- cubic perovskite KTaO<sub>3</sub>: DFT (r2SCAN) (remark: doubtful: two programs disagree under PBEsol) R at 589 nm 16.07 %, extinction coefficient at 193 nm 1.625
- BaSiN<sub>2</sub> in I-42d: HSE06+BSE R at 589 nm 18.16 %, n at 589 nm 2.485
- cassiterite (SnO<sub>2</sub>), Ge<sub>O</sub> defect, doped with 6.25% germanium: DFT-PBEsol R at 589 nm 18.46 %, n at 589 nm 2.411, extinction coefficient at 589 nm 0.437, n at 193 nm 2.049, extinction coefficient at 193 nm 1.170
- Mg<sub>2</sub>NbAs<sub>3</sub> in Cmc2<sub>1</sub>: HLE17 R at 589 nm 42.45 %, n at 589 nm 2.787, extinction coefficient at 589 nm 2.243, n at 193 nm 1.654, extinction coefficient at 193 nm 1.935
- In<sub>3</sub>Ga<sub>3</sub>PAs<sub>5</sub> in R3: DFT (LDA) R at 589 nm 39.50 %, n at 589 nm 4.264, extinction coefficient at 589 nm 0.695, n at 193 nm 1.043, extinction coefficient at 193 nm 2.481
- Zr<sub>3</sub>O<sub>4</sub> in Fmmm: DFT-PBEsol R at 589 nm 70.71 %, n at 589 nm 1.624, extinction coefficient at 589 nm 3.910, n at 193 nm 2.105, extinction coefficient at 193 nm 0.645
- MoGe<sub>2</sub> in Pnma: TPSS R at 589 nm 50.98 %, n at 589 nm 5.503, extinction coefficient at 589 nm 1.617, n at 193 nm 1.691, extinction coefficient at 193 nm 3.334
- Hf<sub>4</sub>P<sub>5</sub> in I4/m: DFT-PBEsol R at 589 nm 40.91 %, n at 589 nm 3.373, extinction coefficient at 589 nm 1.926, n at 193 nm 1.686, extinction coefficient at 193 nm 2.272
- Pt<sub>12</sub>GaPbAl<sub>2</sub> in I4/mmm: DFT (r2SCAN) R at 589 nm 61.62 %, n at 589 nm 4.803, extinction coefficient at 589 nm 4.047, n at 193 nm 1.837, extinction coefficient at 193 nm 1.763
- ZnCdSe<sub>2</sub> in Pmn2<sub>1</sub>: revTPSS (remark: doubtful: the k-mesh, or the interpolation on it, may be too coarse) R at 589 nm 22.94 %, n at 589 nm 2.818, extinction coefficient at 589 nm 0.225
- V<sub>4</sub>Se<sub>3</sub>S in Pm: DFT (r2SCAN) R at 589 nm 47.72 %, n at 589 nm 3.355, n at 193 nm 1.907, extinction coefficient at 193 nm 2.288
- SrMgCuF<sub>8</sub> in Cm: DFT-PBEsol (remark: doubtful) R at 589 nm 17.18 %, extinction coefficient at 589 nm 0.954
- Ta<sub>7</sub>Ag in Im-3m: MN12-L R at 589 nm 62.48 %, n at 589 nm 2.769, extinction coefficient at 589 nm 3.913, n at 193 nm 1.298, extinction coefficient at 193 nm 2.729
- Mg<sub>2</sub>Sc<sub>4</sub>Sn<sub>3</sub>Si in Amm2: DFT (r2SCAN) R at 589 nm 51.53 %, n at 589 nm 3.082, extinction coefficient at 589 nm 2.962, n at 193 nm 1.146, extinction coefficient at 193 nm 2.478
- Pd<sub>11</sub>PtAl<sub>4</sub> in Amm2: DFT-PBEsol R at 589 nm 62.89 %, n at 589 nm 3.399, extinction coefficient at 589 nm 4.158, n at 193 nm 1.500, extinction coefficient at 193 nm 1.511
- HfGeO<sub>4</sub> in P4/nbm: LAK R at 589 nm 12.11 %, n at 589 nm 2.067, extinction coefficient at 589 nm 0.000, n at 193 nm 2.721, extinction coefficient at 193 nm 0.361